Computed values

Calculations on randomly distributed substitutional Cl on N sites in hafnium nitride HfN (space group Fm-3m, no. 225) (5.8 defects per 100 lattice sites, i.e. 12% of the N sublattice, static lattice, directionally averaged) with r²SCAN + Kubo-Greenwood on PBEsol geometries (remark: not checked against measurements) yield a residual resistivity ρ0 of 35.1 μΩ cm and a concentration-normalised residual resistivity of the defects of 6.1 μΩ cm per % of sites.
Calculations on the aqueous cleavage of the Si-N bond of Si(NH2)3-NHSi(NH2)3 (a cluster model of silicon nitride) by H3PO4 (3 further explicit waters, etchant at 1 mol/L, associative path) with PBE0-D3(BJ)/SMD//B3LYP-D4 (remark: this method missed its lab check) yield a ΔG of the reactant complex vs. separated reactants (25 °C) of -38.9 kJ/mol, a ΔG of TS1 for Si-O bond formation at 25 °C with respect to the separate reactants of -12.5 kJ/mol, a Gibbs energy change from the separated reactants to the first intermediate (adduct) at 25 °C of -72.5 kJ/mol, a Gibbs free energy of the second transition state (H transfer) relative to the separated reactants at 25 °C of -46.2 kJ/mol, a Gibbs free energy of the second intermediate (adduct) relative to the separated reactants at 25 °C of -65.8 kJ/mol and a ΔG‡ for Si-N bond cleavage via TS3 measured from the separated reactants at 25 °C of -50.9 kJ/mol.